Formula	Space group	System	Theory	Remark	Result
pristine (0001) facet of β-phase Si3N4	-	C atom (in C3H7O; bonded to 3 H and C; C-C 1.52 Å) of reacted iPrOH (split into C3H7O (on Si) and H (on N)), adsorption density 0.67 nm⁻²	r2SCAN on r2SCAN+rVV10 geometries	the surface is metastable, as it has a lower form; other products may be lower	Bader charge on C in the ground state 0.00 e; net Bader charge of the core-ionized carbon atom, core-hole charge included -1.10 e; Bader electrons gained by the adsorbate upon core-hole creation (overestimates the charge transfer) 0.08
the gas-phase dissociative electron attachment e⁻ + ZrPh(OMe)3 → ZrPh(OMe)2 + OCH3⁻	-	-	B2GP-PLYP-D3(BJ)//ωB97X-D3(BJ)	not checked against measurements	reaction threshold energy from thermochemistry at 0 K 3.66 eV
Ni at the coincidence interface of Cu(111) with Ti(0001)	-	most stable site, one solute atom per 0.66 nm², matched at 4:3 surface cells, rotated by 30°, Ti strained by -0.6% and -0.6%	r2SCAN	an idealized interface, with no sites tried inside the Ti	r_min(Ni–Ti) measured from the solute 2.31 Å; r_min(Ni–Cu) measured from the solute 2.41 Å; V_Vor(Ni solute) 12.2 Å³
N3Nb4	I4/mmm	Cl diffusing interstitially, via kick-out of N by Cl, along the slowest diffusion direction, in the (001) plane	PBEsol + harmonic transition-state theory on rescaled r2SCAN geometries and vibrations	not checked against measurements; the small cell strains the saddle, raising its energy; a lower path may have been missed; most of the impurity would be trapped at vacancies, so a measured diffusivity would be lower	base-10 logarithm of the diffusivity D (m²/s) at 100 °C -58.6; base-10 logarithm of the diffusivity D (m²/s) at 400 °C -35.1; base-10 logarithm of the diffusivity D (m²/s) at 800 °C -24.2; diffusion activation energy Q (from the slope of the Arrhenius plot at 400 °C) 3.90 eV; log₁₀ of the diffusivity prefactor in m²/s at 400 °C -5.8
the reaction Ir(acac)3* → Ir(CH3C(O)CC(CH3)O)(acac)2* + H* on Ir(211) precovered with 2.2 B per nm²	-	1.82 nm² cell, acac: acetylacetonate	rev-vdW-DF2	this method missed its lab check on clean surfaces' barriers; the clean surface was searched harder than the layer	ΔEa,app (covered − clean), with gas-phase reference states 0.65 eV
Si-I	-	S_Si, charge +1, spin 1/2, about Td symmetry, nucleus: Si with 4 Si at 2.35 to 2.37 Å, 3.77 Å from the atom with the most spin, mean of 12 alike	DD-PBE0 on HSE06 geometries	-	spin density integrated over the atom's Voronoi cell 0.009 electrons
In-Ga-Zn oxide (amorphous, 3:1:1 metal atomic ratio)	-	O atom (bonded to 1 In and 2 Ga; 3.04 Å from the defect) at an O vacancy holding two H (charge 0; as two H on metals; the missing O was bonded to 1 In and 2 Ga; nearest metals Ga at 2.0 Å, Ga at 2.2 Å, In at 2.7 Å, In at 3.4 Å and In at 3.6 Å)	r2SCAN	such values missed their lab check; a learned potential made the glass	NQCC C_Q for ¹⁷O 5.55 MHz; EFG asymmetry parameter η 0.36
bare Al(111)	-	band of the skeletal bend at C bonded to O and Ru (mixed with the skeletal bend at Ru bonded to three Al and six C; symmetric Ru-C stretch of C bonded to O and Ru; the 2nd highest in wavenumber of 3 such; 2 modes per cell) at the reacting site after the step Ru(dmbd)(CO)3 → Ru(dmbd)(CO)2* + CO* (dmbd = 2,3-dimethylbutadiene), 1.1 nm² cell	rev-vdW-DF2	not checked against measurements; the product may have lower forms	surface-normal component of the infrared intensity per cell 14 km/mol
HI on the Ni/Si-terminated (111) surface of NiSi at an initial I coverage of 6.0 atoms nm⁻²	-	surface cell area 1.16 nm²	rev-vdW-DF2	an adsorbed state may be short-lived	Bader net charge Q_ads -0.03 e; ΔΦ_ads 0.15 eV; highest-frequency harmonic mode of the adsorbate 1996 cm^-1
Cl on O's site in amorphous Ga-Zn oxide (Ga:Zn = 2:1)	-	mean over sites	r2SCAN	a learned potential made the glass; not checked against measurements	Fermi level, counted upwards from the conduction band minimum, at which the ion takes two electrons and parts into a neutral O vacancy and a distant ion (charge +1) 0.28 eV
Bi3SbTe6	R-3m	Cr_i, ordered phase of the alloy	r2SCAN+rVV10	a lower state may be missing	number of singly occupied orbitals in the +3 charge state 3; number of singly occupied orbitals in the +2 charge state 4; number of singly occupied orbitals in the +1 charge state 5; Cr local moment for q = +3 (PAW sphere) 3.14 Bohr magnetons; Cr local moment for q = +2 (PAW sphere) 3.41 Bohr magnetons; Cr local moment for q = +1 (PAW sphere) 3.63 Bohr magnetons
pristine m-WO3(001) surface	-	band of the W-O stretch of O bonded to Hf and W (one mode per cell) at the reacting site after the step HfCl4 → HfCl3* + Cl*, cell area 1.1 nm²	PBEsol	not checked against measurements; the product may have lower forms	surface-normal component of the infrared intensity per cell 84 km/mol
Si2Ta	P6_222	K diffusion by exchange with a vacancy, substituting for Si, as a complex with a vacant Si site	r2SCAN	not checked against measurements; activation energies built on it missed their lab check	energy barrier for migration parallel to [001] 2.64 eV; upper limit on the migration energy for diffusion in all three dimensions 2.85 eV; highest saddle-point energy for solute jumps, relative to the most stable solute–vacancy pair 2.47 eV
amorphous In-Ga-Zn oxide (In:Ga:Zn = 4:1:1)	-	In atom (with a share of the trapped electrons; neighbours O at 2.06, 2.20, 2.25 and 2.38 Å; nearest metal In at 2.92 Å; 1.62 Å from the defect) at an O vacancy with one H 4.1 Å away (charge -1; as H on metal; the missing O was bonded to 3 In and 1 Ga; the metals nearest to the vacant site are In at 1.6 Å, In at 1.7 Å, In at 2.5 Å, In at 3.3 Å and In at 3.4 Å)	LAK ΔSCF on r2SCAN geometries	not checked against measurements; a learned potential made the glass; it may ionize in a larger cell; metals trap two of the electrons, and in HSE06 such forms are almost never as stable as charge +1; without the cell's charged background, about 0.2 eV higher per unit of positive charge	EB(In 3d) − ⟨EB(In 3d, defect-free film)⟩ -0.82 eV
amorphous SrTiO3	-	reaction Ti-O + NH3 → Ti-NH2 + H-O of one molecule with one Ti-O bond, at one 1.92 Å bond picked as typical, with the attacked Ti bonded to 5 O, and the leaving O to 3 Ti and 2 Sr at angles of 84°, 92°, 102° and 114° to the bond, with the molecule beside it, before it reacts	r2SCAN+rVV10	a learned potential made the glass; other bonds change too	r(Ti_attacked–O_leaving) 1.83 Å; distance from the molecule-derived N to the attacked Ti site 2.82 Å; internuclear distance r from the transferred H to the N of the attacking molecule 1.04 Å; separation between the departing oxygen and the hydrogen being transferred 2.56 Å
bare rutile SnO2(110)	-	N atom (in C9H17HfN2; bonded to 2 C and Hf; N-C 1.41 to 1.44 Å, N-Hf 2.12 Å) of reacted HfCp(NMe2)3 (split into C9H17HfN2 (on O) and C2H6N (on Sn)), coverage 0.78 per nm²	r2SCAN ΔSCF on r2SCAN+rVV10 geometries	its lab check passed, but had no case like this; other products may be lower	N 1s binding energy (referenced to the vacuum level of the adsorbate-free surface, calibrated to one measured line) 403.93 eV
amorphous Hf2Si2O5N2	-	reaction Hf-N + HCl → Hf-Cl + H-N of one molecule with one Hf-N bond, at one 2.55 Å bond picked as typical, with the attacked Hf bonded to 3 N and 3 O, and the leaving N to 2 Si and 2 Hf at angles of 94°, 97° and 132° to the bond	PBE0-D3(BJ) on r2SCAN+rVV10 geometries	the same calculation in r2SCAN+rVV10 missed its lab check on reaction energies; a learned potential made the glass; other bonds change too; the search is unsure in glasses with a metal; the molecule falls apart with no barrier; the attacked bond doesn't fully break; includes a lasting rearrangement of the glass	reaction energy relative to the gas-phase molecule and the pristine glass (negative = exothermic) -0.25 eV
monoclinic HfO2(-111) hydroxylated to 2.3 bridged and 2.3 terminal OH groups/nm²	-	N atom (in C4H12NSi; bonded to 2 C and Si, and to Hf of the surface) of the adsorbed product of the step O-H* + SiH2(NEt2)2 → O-SiH2(NEt2)* + HNEt2, adsorption density 0.76 nm⁻²	r2SCAN+rVV10	the product may have lower forms	shortest N-C bond distance 1.50 Å; N-C bond length (max) 1.51 Å; interatomic distance between bonded N and Si atoms 1.80 Å; bond length between adsorbate N and surface Hf 2.62 Å; Δz above the uppermost heavy atom of the adsorbate-free surface 0.9 Å
In-Ga-Zn oxide (amorphous, 3:2:1 metal atomic ratio)	-	O atom (bonded to 3 In and 1 Ga; 3.57 Å from the defect) at interstitial H (charge +1; as a hydroxyl; nearest metals Zn at 2.3 Å, Ga at 2.4 Å, In at 2.6 Å, Ga at 3.0 Å and In at 3.0 Å)	HSE06 on r2SCAN geometries	such values missed their lab check; a learned potential made the glass	NQCC C_Q for ¹⁷O 2.04 MHz
bare p(2×2) reconstruction of Ge(100), dimers buckled	-	reaction TiCl4 → TiCl3* + Cl* (dissociative adsorption), 1.28 nm² surface cell	rev-vdW-DF2//r2SCAN+rVV10	not checked against measurements	pre-reaction adsorption energy, negative when bound -0.90 eV; overall reaction energy, from the separated reactants to the product -0.98 eV; energy of reaction from isolated reactants to product, at the best site identified -1.00 eV
reaction Mo(N(CH3)2)4* → Mo(CH3NCH2)(N(CH3)2)3* + H* on Mo(110) precovered with 9.1 NH per nm²	-	surface cell area 1.75 nm²	rev-vdW-DF2	this method missed its lab check on clean surfaces' barriers; the layer rearranges into a higher form than its reference, and a lower one may exist; the layer has a lower arrangement that the search missed	activation energy from the adsorbed reactant 0.45 eV
aqueous conversion of [As(C2O4)2(OH)2]⁻ (octahedral, singlet, ligand bound by 4 carboxyl O) to [As(C2HO4)(C2O4)(OH)3]⁻ (octahedral, singlet, ligand bound by 3 carboxyl O, protonated at carboxyl O)	-	balanced by liquid water; ligand, in any protonation state: oxalate	ωB97M-V/SMD//B3LYP-D4 with no outer waters	not checked against measurements	standard ΔG at 25 °C 27.6 kJ mol⁻¹
amorphous indium zinc oxide with an atomic In:Zn ratio of 1:3	-	O atom (bonded to 3 In and 1 Zn; 2.89 Å from the defect) at an O vacancy with one H 2.5 Å away (charge -1; as H on metal; the missing O was bonded to 1 In and 3 Zn; the metals nearest to the vacant site are Zn at 1.5 Å, Zn at 1.7 Å, In at 2.1 Å, Zn at 2.1 Å and Zn at 3.1 Å)	r2SCAN	not checked against measurements; a learned potential made the glass; it may ionize in a larger cell; metals trap two of the electrons, and in HSE06 such forms are almost never as stable as charge +1; without the cell's charged background, about 0.2 eV higher per unit of positive charge; with the core hole its sign may differ	initial-state O 1s core-level binding energy shift relative to the O average in the defect-free film -0.11 eV; initial-state O 1s core-level binding energy shift relative to the same atom in the defect-free structure 0.00 eV
a-TiSi2O6	-	one CO2 molecule, most favorable site in one cell, center to nearest glass atom 2.92 Å before insertion, shortest contact after insertion 2.80 Å for O–O, no thermal motion	r2SCAN+rVV10	a learned potential made the glass; for the intact gas, which may also react with the glass	ω_harm of the guest (7th highest mode, fixed host) 80 cm^-1; ω_harm of the guest (8th highest mode, fixed host) 80 cm^-1; ω_harm of the guest (9th highest mode, fixed host) 60 cm^-1